Simulation summary

We ran RPA@PBEsol//r2SCAN+rVV10 on NH₃ adsorbate on non-crystalline Al₂O₃ with an areal density of 7.2 OH groups per nm² (associative (non-dissociative) adsorption at 0.90 nm⁻²) (remark: not checked against measurements; one small patch, and a learned potential made the glass; the surface is metastable, as it has a lower form) and found that its electronic adsorption energy ΔE_ads, exothermic negative is -1.11 eV.
When N,N'-diisopropylformamidine adsorbed on α-cristobalite SiO2(101) with 4.9 single silanols per nm² (associative (non-dissociative) adsorption at 0.61 nm⁻²) is calculated with rev-vdW-DF2//r2SCAN+rVV10 (remark: the same calculation in r2SCAN+rVV10 missed its lab check), the electronic adsorption energy ΔE_ads, exothermic negative is -1.13 eV.
When SiBrI₃ adsorbed on Si-terminated TiSi₂(111) (Strukturbericht C54) is calculated with RPBE//rev-vdW-DF2 (remark: the same calculation in rev-vdW-DF2 missed its lab check), the adsorbate binding energy (negative = attractive) is 0.38 eV and the energy of formation from HBr(g), SiH₄(g), HI(g) and H₂(g) is -2.01 eV.
We ran r2SCAN+rVV10 on CF₂ adsorbed at the bare (10-10) facet of GaN (associative (non-dissociative) adsorption at 1.01 nm⁻²) (remark: not checked against measurements; a bond of the surface opens) and found that its electronic adsorption energy ΔE_ads, exothermic negative is -2.69 eV.